| formula | symmetry | system | functional | remark | result | experiment |
|---|---|---|---|---|---|---|
| zinc-blende AlP | - | - | MGGAC | - | calculated smallest direct gap 4.474 eV | smallest direct gap 3.62 eV |
| BaNbO6ScSr | Cm | +1% biaxial strain in the (001) plane | hybrid DFT (HSE06) | - | calculated smallest direct gap 4.312 eV | - |
| SrGa4O7 | C2/c | +1.6% uniaxial strain along [001], other dimensions held | hybrid DFT (HSE06) | - | calculated smallest direct gap 4.320 eV; energy relative to the unstrained cell 2.109 meV/atom; uniaxial stress, positive in tension 2.926 GPa | - |
| copper chromium sulfide (Cu2CrS4) | P-42m | +2% biaxial strain in the (001) plane, other dimensions held | SCAN0 | - | calculated smallest direct gap 2.244 eV | - |
| NaS | P-6m2 | - | hybrid DFT (HSE06) | - | calculated smallest direct gap 2.605 eV | - |
| lead telluride (PbTe) | P63/mmc | -2.4% biaxial strain in the (11-20) plane | hybrid DFT (HSE06) | doubtful: the gap is so narrow that the bands may be crossed or inverted | calculated smallest direct gap 0.324 eV | unstrained PbTe (rocksalt, Fm-3m): smallest direct gap 0.32 eV (300 K, direct) |
| Na2O4SiSr | I-42m | - | hybrid DFT (HSE06) | - | calculated smallest direct gap 6.121 eV | - |
| F | P21/c | - | DFT (LDA) | - | calculated smallest direct gap 2.582 eV | - |
| AgNa2YCl6 | R3 | on the lattice of KNa2YCl6 | DFT (LDA) | - | calculated smallest direct gap 3.586 eV | - |
| BiMg2O6Sb | R-3 | - | DSH | - | calculated smallest direct gap 4.986 eV | - |
| In4S4SeTe | Imm2 | - | TPSSh | - | calculated smallest direct gap 2.385 eV | - |
| Ca2CdTe2S | Immm | on the lattice of Ca2MgTe2S | DD-r2SCANH | - | calculated smallest direct gap 2.718 eV | - |